{"compound": "cuprite red copper oxide", "system": "defect pair of substitutional zinc on the copper site and a vacancy on the copper sublattice, charge 0, atom: O with 3 Cu at 1.86 to 1.87 Å and 1 Zn at 2.02 Å, 1.6 Å from the defect", "method": "r2SCAN ΔSCF", "remark": "such values missed their lab check", "core-level O 1s binding-energy shift (relative to the perfect crystal) [eV]": -0.32, "initial-state part of the O 1s shift (relative to the perfect crystal) [eV]": -0.26, "final-state (screening) part of the O 1s shift (relative to the perfect crystal) [eV]": -0.06}
{"compound": "Al2O3-covered Si(001)", "system": "O atom (bonded to 3 Al at 1.76 to 1.84 Å; 4.5 Å from the defect's centre; 2.4 Å into the amorphous Al2O3 from the interface) at an O vacancy (charge +2; 4.3 Å into the amorphous Al2O3 from the interface) in a stack", "method": "PBEsol ΔSCF on HSE06 geometries", "remark": "atoms' shifts narrowly missed their lab check; one small model of the interface; includes a wider rearrangement of the stack; an unsure alignment", "core-level O 1s binding-energy shift (relative to the same atom without the defect) [eV]": 0.88, "initial-state part of the O 1s shift (relative to the same atom without the defect) [eV]": 0.87, "final-state (screening) part of the O 1s shift (relative to the same atom without the defect) [eV]": 0.01}
{"compound": "a-Al2O3/1L-MoS2 heterostructure", "system": "O atom (bonded to 1 S at 1.51 Å and 1 Al at 1.94 Å with an angle of 146°; 0.0 Å from the defect's centre; 0.1 Å into the amorphous Al2O3 from the interface) at an O dangling bond (backed by two Al) (charge +1; 0.1 Å into the amorphous Al2O3 from the interface) in a stack", "method": "PBEsol ΔSCF on HSE06+D3(BJ) geometries", "remark": "atoms' shifts narrowly missed their lab check; one small model of the interface; includes a wider rearrangement of the stack; atoms move off their sites; the defect has rebonded away from its first site", "core-level O 1s binding-energy shift (relative to the mean line inside the amorphous Al2O3 without the defect) [eV]": 1.05, "initial-state part of the O 1s shift (relative to the mean line inside the amorphous Al2O3 without the defect) [eV]": 2.29, "final-state (screening) part of the O 1s shift (relative to the mean line inside the amorphous Al2O3 without the defect) [eV]": -1.24}
{"compound": "β-Si3N4(0001) with 6.0 F and 6.0 NH per nm²", "system": "O atom (bonded to C and Al; accepting an H bond from N) of intact adsorbed AlMe2(OiPr), coverage 0.67 per nm²", "method": "PBEsol ΔSCF on r2SCAN+rVV10 geometries", "remark": "not checked against measurements; at best metastable, as a reacted form is lower", "core-level O 1s binding-energy shift (relative to O bonded to C and Al in gaseous AlMe2(OiPr)) [eV]": -1.02}
{"compound": "HfO2/SiO2/Si(001)", "system": "O atom (bonded to 4 Hf at 2.10 to 2.50 Å; 5.2 Å from the defect's centre; 3.1 Å into the amorphous HfO2 from the SiO2/HfO2 interface nearest the channel's upper face) at an O vacancy (charge 0; 4.5 Å into the amorphous HfO2 from the SiO2/HfO2 interface nearest the channel's upper face) in a stack", "method": "r2SCAN ΔSCF on HSE06 geometries", "remark": "atoms' shifts narrowly missed their lab check; one small model of the interface; without the defect, a final state kept from drawing electrons into an empty level; a final state kept from drawing electrons into an empty level", "core-level O 1s binding-energy shift (relative to the same atom without the defect) [eV]": 0.05}
{"compound": "zinc-blende AlAs", "space_group": "F-43m", "system": "O on As's site next to a vacancy of Al, charge -2, atom: O with 3 Al at 1.91 Å, part of the defect", "method": "HSE06 ΔSCF on r2SCAN geometries", "remark": "such values missed their lab check; one k-point can split like atoms by about 0.3 eV", "core-level O 1s binding-energy shift (relative to O on As's site at charge +1) [eV]": -0.82}
{"compound": "amorphous In-Ga-Zn oxide (In:Ga:Zn = 5:1:6)", "system": "O atom (neighbours Zn at 2.00 Å (which has 4 O), In at 2.09 Å (4 O), Zn at 2.11 Å (4 O), In at 2.30 Å (6 O); 2.69 Å from the defect) at an O vacancy (charge +2; the missing O was bonded to 2 In and 2 Zn; nearest metals Zn at 2.1 Å, In at 2.2 Å, In at 2.3 Å, Zn at 2.4 Å and Zn at 3.2 Å)", "method": "HSE06 ΔSCF on r2SCAN geometries", "remark": "not checked against measurements; a learned potential made the glass; without the cell's charged background, about 0.2 eV higher per unit of positive charge", "core-level O 1s binding-energy shift (relative to its element's mean in the defect-free film) [eV]": 0.60}
{"compound": "indium zinc oxide (amorphous, 1 In per 5 Zn)", "system": "O atom (neighbours Zn at 1.96 Å (which has 4 O), Zn at 2.01 Å (4 O), Zn at 2.04 Å (4 O), In at 2.17 Å (3 O); 2.91 Å from the defect) at an O vacancy (charge 0; the missing O was bonded to 2 In and 2 Zn; nearest metals In at 1.7 Å, Zn at 1.9 Å, Zn at 2.1 Å, In at 2.9 Å and Zn at 3.2 Å)", "method": "r2SCAN ΔSCF", "remark": "not checked against measurements; a learned potential made the glass; it may ionize in a larger cell", "core-level O 1s binding-energy shift (relative to its element's mean in the defect-free film) [eV]": -0.39}
{"compound": "SiO2 film on (1-100)-oriented 4H-SiC", "system": "O atom (bonded to 1 C at 1.47 Å and 1 Si at 1.65 Å with an angle of 128°; 5.0 Å from the defect's centre; 1.2 Å into the amorphous SiO2 from the interface) at an O vacancy (charge 0; 0.3 Å into the amorphous SiO2 from the interface) in a stack", "method": "HSE06 ΔSCF", "remark": "atoms' shifts narrowly missed their lab check; one small model of the interface", "core-level O 1s binding-energy shift (relative to the mean line inside the amorphous SiO2 without the defect) [eV]": -0.29}
{"compound": "a-Al2O3 with OH coverage of 7.2 nm⁻²", "system": "O atom (bonded to P, and to Al of the surface) of intact adsorbed BuPO3H2, coverage 0.45 per nm²", "method": "PBEsol ΔSCF on r2SCAN+rVV10 geometries", "remark": "not checked against measurements; one small patch, and a learned potential made the glass; the surface is metastable, as it has a lower form", "core-level O 1s binding-energy shift (relative to O bonded to P in gaseous BuPO3H2) [eV]": 0.51}
{"compound": "SiO2 on Si(001) under 1.5% biaxial compression", "system": "O atom (bonded to 1 Si at 1.53 Å; 0.0 Å from the defect's centre; 5.4 Å into the amorphous SiO2 from the interface) at an O dangling bond (backed by one Si) (charge -1; 5.4 Å into the amorphous SiO2 from the interface) in a stack", "method": "HSE06 ΔSCF", "remark": "atoms' shifts narrowly missed their lab check; one small model of the interface", "core-level O 1s binding-energy shift (relative to the mean line inside the amorphous SiO2 without the defect) [eV]": -5.46}
{"compound": "amorphous Al2O3 on β-Ga2O3(-201)", "system": "O atom (bonded to 2 Al at 1.85 to 1.93 Å and 2 Ga at 2.09 to 2.23 Å; 2.7 Å from the defect's centre; 1.2 Å into the amorphous Al2O3 from the interface) at interstitial H (charge +1; 0.1 Å into the amorphous Al2O3 from the interface) in a stack", "method": "HSE06 ΔSCF", "remark": "atoms' shifts narrowly missed their lab check; one small model of the interface; the glass has partly ordered; includes this model's interface dipole", "core-level O 1s binding-energy shift (relative to the mean line inside the β-Ga2O3 without the defect) [eV]": 0.99}
{"compound": "non-crystalline Al2O3 layer over a non-crystalline InGaZn4O7 underlayer", "system": "O atom (bonded to 3 Zn at 1.97 to 2.10 Å and 1 In at 2.10 Å; 2.9 Å from the defect's centre; 2.9 Å into the amorphous InGaZn4O7 from the interface) at an O vacancy with added N (charge -1; 2.1 Å into the amorphous InGaZn4O7 from the interface) in a stack", "method": "PBEsol ΔSCF on HSE06 geometries", "remark": "atoms' shifts narrowly missed their lab check; one small model of the interface", "core-level O 1s binding-energy shift (relative to the same atom without the defect) [eV]": -0.58, "initial-state part of the O 1s shift (relative to the same atom without the defect) [eV]": -0.49, "final-state (screening) part of the O 1s shift (relative to the same atom without the defect) [eV]": -0.09}
{"compound": "HfSiO4 (hafnium(IV) silicate)", "space_group": "No. 141", "system": "defect pair of silicon on the hafnium site and a vacancy on the oxygen sublattice, charge +2, atom: O with 2 Si at 1.66 to 1.76 Å and 1 Hf at 2.32 Å, 4.3 Å from the defect", "method": "r2SCAN ΔSCF", "remark": "such values missed their lab check", "core-level O 1s binding-energy shift (relative to the perfect crystal) [eV]": 1.60, "initial-state part of the O 1s shift (relative to the perfect crystal) [eV]": 1.41, "final-state (screening) part of the O 1s shift (relative to the perfect crystal) [eV]": 0.19}
{"compound": "amorphous In-Zn oxide (In:Zn = 2:1)", "system": "O atom (neighbours In at 2.15 Å (which has 6 O), In at 2.17 Å (5 O), In at 2.28 Å (6 O), In at 2.37 Å (5 O); 2.5 Å from the defect) at an O vacancy (charge +2; the missing O was bonded to 3 In; nearest metals In at 2.3 Å, In at 2.7 Å, In at 2.8 Å, Zn at 2.9 Å and Zn at 3.0 Å)", "method": "HSE06 ΔSCF on r2SCAN geometries", "remark": "not checked against measurements; a learned potential made the glass; includes a lasting rearrangement of the glass; without the cell's charged background, about 0.2 eV higher per unit of positive charge", "core-level O 1s binding-energy shift (relative to its element's mean in the defect-free film) [eV]": -0.07}
{"compound": "Si(100)-(2×1) with two H atoms per dimer, one at each end", "system": "O atom (in C5H12CuNO; bonded to C and Cu) of the adsorbed product of the step Si-H* + Cu(dmap)2 → Si-Cu(dmap)* + Hdmap (dmap = 1-dimethylamino-2-propoxo), coverage 0.85 per nm²", "method": "r2SCAN ΔSCF on r2SCAN+rVV10 geometries", "remark": "not checked against measurements; the product may have lower forms", "core-level O 1s binding-energy shift (relative to O bonded to 2 H in gaseous H2O) [eV]": -5.68, "initial-state part of the O 1s shift (relative to O bonded to 2 H in gaseous H2O) [eV]": -1.39, "final-state (screening) part of the O 1s shift (relative to O bonded to 2 H in gaseous H2O) [eV]": -4.29}
{"compound": "silylated SiO2 (α-cristobalite, (101) face) with 2.4 –OSi(CH₃)₃ and 2.4 residual OH per nm²", "system": "O atom (in a molecule with no bond to the surface; bonded to C; accepting an H bond from O) of intact adsorbed CF3COOH, coverage 0.61 per nm²", "method": "PBEsol ΔSCF on r2SCAN+rVV10 geometries", "remark": "not checked against measurements; one of several forms of this termination; at best metastable, as a reacted form is lower", "core-level O 1s binding-energy shift (relative to O bonded to C in gaseous CF3COOH) [eV]": -1.54}
{"compound": "hydroxyl-terminated hexagonal La2O3(0001) with a surface OH density of 10.0 nm⁻²", "system": "surface O atom (bonded to H and 2 La, and to Ti of the adsorbate; level with the adsorbate-free surface's top heavy atom; one of 2 alike) beside the adsorbed product of the step O-H* + TiCl4 → O-TiCl3* + HCl, coverage 0.83 per nm²", "method": "HSE06 ΔSCF on r2SCAN+rVV10 geometries", "remark": "its lab check passed, but had no case like this; one of several forms of this termination; the surface is metastable, as it has a lower form; the substrate's O line converged slowly; the product may have lower forms; a little less sure, as it converged slowly", "core-level O 1s binding-energy shift (relative to the substrate's own line) [eV]": 2.73}
{"compound": "bare Rh(111) surface", "system": "O atom (in Cl3MoO; bonded to Mo) of the adsorbed product of the step MoOCl4 → MoOCl3* + Cl*, coverage 1.01 per nm²", "method": "r2SCAN ΔSCF on r2SCAN+rVV10 geometries", "remark": "not checked against measurements; the product may have lower forms", "core-level O 1s binding-energy shift (relative to O bonded to Mo in gaseous MoOCl4, after adding the adsorbate-free surface's work function) [eV]": -4.15, "initial-state part of the O 1s shift (relative to O bonded to Mo in gaseous MoOCl4, after adding the adsorbate-free surface's work function) [eV]": -1.50, "final-state (screening) part of the O 1s shift (relative to O bonded to Mo in gaseous MoOCl4, after adding the adsorbate-free surface's work function) [eV]": -2.65}
{"compound": "a-In–Ga–Zn–O with cation ratio In:Ga:Zn = 3:1:1", "system": "O atom (neighbours In at 2.02 Å (which has 5 O), In at 2.07 Å (5 O), In at 2.31 Å (5 O); 2.58 Å from the defect) at interstitial H (charge -1; as H on metal; nearest metals Zn at 1.6 Å, In at 2.3 Å, In at 2.6 Å, Zn at 3.7 Å and Ga at 3.7 Å)", "method": "r2SCAN ΔSCF", "remark": "not checked against measurements; a learned potential made the glass; usually not the lowest form at this charge; includes a lasting rearrangement of the glass; without the cell's charged background, about 0.2 eV higher per unit of positive charge", "core-level O 1s binding-energy shift (relative to its element's mean in the defect-free film) [eV]": -0.55}
{"compound": "amorphous HfO2 on amorphous InGa3Zn2O8", "system": "O atom (bonded to 3 Hf at 2.05 to 2.30 Å; 2.6 Å from the defect's centre; 1.7 Å into the amorphous HfO2 from the interface) at an O vacancy (charge +2; 1.1 Å into the amorphous HfO2 from the interface) in a stack", "method": "r2SCAN ΔSCF on HSE06 geometries", "remark": "atoms' shifts narrowly missed their lab check; one small model of the interface; includes a wider rearrangement of the stack", "core-level O 1s binding-energy shift (relative to the same atom without the defect) [eV]": 0.64}
{"compound": "amorphous Ga-Zn oxide (Ga:Zn = 1:5)", "system": "O atom (neighbours Zn at 1.93 Å (which has 3 O), Zn at 1.97 Å (4 O), Zn at 2.01 Å (4 O), Zn at 2.02 Å (4 O); 2.79 Å from the defect) at an O vacancy (charge 0; the missing O was bonded to 5 Zn; nearest metals Zn at 1.9 Å, Zn at 2.0 Å, Zn at 2.1 Å, Zn at 2.4 Å and Zn at 2.6 Å)", "method": "HSE06 ΔSCF on r2SCAN geometries", "remark": "not checked against measurements; a learned potential made the glass", "core-level O 1s binding-energy shift (relative to its element's mean in the defect-free film) [eV]": -0.04}
{"compound": "gallium zinc oxide (amorphous, 1 Ga per 1 Zn)", "system": "O atom (neighbours Ga at 1.88 Å (which has 4 O), Zn at 1.97 Å (4 O), Ga at 2.00 Å (6 O)), defect-free, quenched sample 7", "method": "HSE06 ΔSCF on r2SCAN geometries", "remark": "not checked against measurements; a learned potential made the glass", "core-level O 1s binding-energy shift (relative to its element's mean in the defect-free film) [eV]": -0.11}
{"compound": "amorphous HfO2 on amorphous InGaZnO4", "system": "O atom (bonded to 2 Ga at 1.84 to 1.88 Å and 1 In at 2.07 Å; 4.5 Å from the defect's centre; 4.3 Å into the amorphous InGaZnO4 from the other interface) at an O vacancy (charge +2; 6.5 Å into the amorphous InGaZnO4 from the interface) in a stack", "method": "PBEsol ΔSCF on HSE06 geometries", "remark": "atoms' shifts narrowly missed their lab check; one small model of the interface", "core-level O 1s binding-energy shift (relative to the same atom without the defect) [eV]": 0.43, "initial-state part of the O 1s shift (relative to the same atom without the defect) [eV]": 0.12, "final-state (screening) part of the O 1s shift (relative to the same atom without the defect) [eV]": 0.31}
{"compound": "indium gallium oxide (amorphous, 1 In per 5 Ga)", "system": "O atom (of a hydroxyl; neighbours Ga at 1.96 Å (which has 5 O), Ga at 2.20 Å (6 O), In at 2.34 Å (4 O); H at 0.970 Å; 0.97 Å from the defect) at interstitial H (charge -1; as a hydroxyl; nearest metals Ga at 2.3 Å, Ga at 2.7 Å, Ga at 2.7 Å, Ga at 2.7 Å and In at 2.8 Å)", "method": "r2SCAN ΔSCF", "remark": "a learned potential made the glass; metals trap two of the electrons, and in HSE06 such forms are almost never as stable as charge +1; includes a lasting rearrangement of the glass; without the cell's charged background, about 0.2 eV higher per unit of positive charge", "core-level O 1s binding-energy shift (relative to its element's mean in the defect-free film) [eV]": 1.02}
{"compound": "HfO2/SiO2 on s-Si0.75Ge0.25(001) (pseudomorphic to Si)", "system": "O atom (bonded to 2 Si at 1.61 to 1.62 Å with an angle of 152°; 3.0 Å from the defect's centre; 2.4 Å into the amorphous SiO2 from the Si0.75Ge0.25/SiO2 interface at the channel's upper face) at a Si dangling bond (backed by one Ge, one O and one Si) with added S (charge -1; 0.2 Å into the Si0.75Ge0.25 from the Si0.75Ge0.25/SiO2 interface at the channel's upper face) in a stack", "method": "HSE06 ΔSCF", "remark": "atoms' shifts narrowly missed their lab check; one small model of the interface; the alloy is an ordered stand-in", "core-level O 1s binding-energy shift (relative to the same atom without the defect) [eV]": -0.48}
{"compound": "a-InGaZnO4 with OH coverage of 6.9 nm⁻²", "system": "O atom (in C6H15O3Ti; bonded to H and Ti; accepting an H bond from O) of the adsorbed product of the step O-Ti(OiPr)3* + H2O → O-Ti(OH)(OiPr)2* + iPrOH (earlier: Ti(OiPr)4 binds at O-H and loses OiPr as iPrOH), coverage 0.86 per nm²", "method": "PBEsol ΔSCF on r2SCAN+rVV10 geometries", "remark": "not checked against measurements; one small patch, and a learned potential made the glass; the surface is metastable, as it has a lower form; the product may have lower forms", "core-level O 1s binding-energy shift (relative to O bonded to 2 H in gaseous H2O) [eV]": -4.05}
{"compound": "ZrO2/SiO2/Si(001)", "system": "O atom (bonded to 2 Si at 1.61 to 1.70 Å with an angle of 160°; 1.7 Å from the defect's centre; at the Si/SiO2 interface at the channel's lower face) at a Si dangling bond (backed by two Si and one O) (charge -1; 0.1 Å into the Si from the Si/SiO2 interface at the channel's lower face) in a stack", "method": "r2SCAN ΔSCF on HSE06 geometries", "remark": "atoms' shifts narrowly missed their lab check; one small model of the interface", "core-level O 1s binding-energy shift (relative to the mean line inside the amorphous SiO2 on the channel's upper face without the defect) [eV]": -2.18}
{"compound": "amorphous Al2O3 on amorphous InGaZnO4", "system": "O atom (bonded to 1 Al at 1.79 Å, 1 Ga at 1.90 Å and 1 Zn at 1.97 Å; 4.3 Å from the defect's centre; 1.8 Å into the amorphous InGaZnO4 from the interface) at an O vacancy with added 2 Cl (charge 0; 0.4 Å into the amorphous InGaZnO4 from the interface) in a stack", "method": "r2SCAN ΔSCF on HSE06 geometries", "remark": "atoms' shifts narrowly missed their lab check; one small model of the interface; includes a wider rearrangement of the stack", "core-level O 1s binding-energy shift (relative to the mean line inside the amorphous InGaZnO4 without the defect) [eV]": 0.37}
{"compound": "indium zinc oxide (amorphous, 1 In per 2 Zn)", "system": "O atom (neighbours Zn at 1.88 Å (which has 3 O), Zn at 1.99 Å (4 O), Zn at 2.14 Å (4 O), In at 2.20 Å (6 O); 3.05 Å from the defect) at an O vacancy (charge +2; the missing O was bonded to 4 Zn; nearest metals Zn at 2.0 Å, Zn at 2.1 Å, Zn at 2.3 Å, Zn at 2.5 Å and Zn at 3.5 Å)", "method": "r2SCAN ΔSCF", "remark": "not checked against measurements; a learned potential made the glass; includes a lasting rearrangement of the glass; without the cell's charged background, about 0.2 eV higher per unit of positive charge", "core-level O 1s binding-energy shift (relative to its element's mean in the defect-free film) [eV]": 0.36}
{"compound": "bare (001) surface of monoclinic HfO2", "system": "O atom (bonded to N, and to 2 Hf of the surface) of intact adsorbed N2O, coverage 0.95 per nm²", "method": "r2SCAN ΔSCF on r2SCAN+rVV10 geometries", "remark": "not checked against measurements; the surface is metastable, as it has a lower form", "core-level O 1s binding-energy shift (relative to O bonded to N in gaseous N2O) [eV]": -3.72, "initial-state part of the O 1s shift (relative to O bonded to N in gaseous N2O) [eV]": -0.71, "final-state (screening) part of the O 1s shift (relative to O bonded to N in gaseous N2O) [eV]": -3.01}
{"compound": "amorphous In-Ga-Zn oxide (In:Ga:Zn = 1:1:2)", "system": "O atom (neighbours Ga at 1.86 Å (which has 4 O), In at 2.09 Å (5 O), In at 2.19 Å (6 O); 2.49 Å from the defect) at interstitial H (charge -1; as H on metal; nearest metals Zn at 1.6 Å, In at 1.9 Å, Ga at 2.5 Å, Ga at 3.0 Å and Ga at 3.4 Å)", "method": "r2SCAN ΔSCF", "remark": "not checked against measurements; a learned potential made the glass; usually not the lowest form at this charge; includes a lasting rearrangement of the glass; without the cell's charged background, about 0.2 eV higher per unit of positive charge", "core-level O 1s binding-energy shift (relative to its element's mean in the defect-free film) [eV]": -0.45}